Simulation summary

| crystal | space group | method | theoretical Eg (direct) [eV] |
|---|---|---|---|
| β-yttrium disilicate | C2/m, monoclinic | HSE06@PBE | 6.644 |
| trigonal Zn2PI | P3m1, trigonal | rSCAN | 1.208 |